DFT results

With DFT-PBEsol, we obtain for the band of the umbrella of CH3 bonded to N (mixed with the antisymmetric deformation of CH3 bonded to N; 6 modes per cell) at the reacting site after the step O-H* + Hf(NMe2)4 → O-Hf(NMe2)3* + HNMe2 on OH/NH-terminated β-Si3N4(0001) (6.0 OH nm⁻², 6.0 NH nm⁻²) (in-plane cell area of 1.5 nm²) (remark: not checked against measurements; the product may have lower forms; rough, from few k-points) a per-cell infrared absorption intensity summed over x and y in the surface plane of 26 km/mol.
Calculations on the etch step (*Si)2SiF2 + F2(g) → (*Si)SiF3 + *SiF (F2 breaking the Si-Si back bond; once the site has reacted with 1 F2) on Si0.5Ge0.5(100)-(2×1), with one F on each dimer atom (at the Si that starts bonded to F at 1.59, F at 1.59, Si at 2.33 and Si at 2.34 Å, whose 2.34 Å bond breaks, 1.22 nm² cell) with HSE06-D3(BJ)//r²SCAN+rVV10 (remark: its k-points omit Γ, so the gap may be too wide; one random arrangement of the alloy) yield a calculated HOMO–LUMO gap of the thin slab before the step, including surface states of 1.91 eV, a HOMO level of the slab before the etch step (E_vac = 0) of -7.36 eV, an energy of the lowest unoccupied state of the initial slab, referenced to vacuum of -5.45 eV, a calculated post-step slab gap (thin slab, incl. surface states, free of gaseous products) of 2.07 eV, a top of the slab's occupied states relative to vacuum at the end of the step, with any evolved gas removed of -7.44 eV and a vacuum-aligned lowest unoccupied level of the product slab, free of gaseous products of -5.37 eV.
Calculations on the point defect N_i in hafnon (HfO4Si) with DD-RSH-CAM (remark: the guest may have taken a host atom's site; this charge state isn't settled) yield a distance between N and its nearest neighbor O in the +5 charge state of 1.21 Å.
With ωB97M(2) with measured sublimation enthalpies and rev-vdW-DF2's formation energy of the solid, we obtain for the reaction 5 MoOCl4(g) + 8 SiH4(g) → Mo5Si3(s) + 5 SiCl4(g) + 11 H2(g) + 5 H2O(g) (remark: the same calculation in ωB97M-V missed its lab check) a ΔH_rxn(298 K) of -21.33 eV.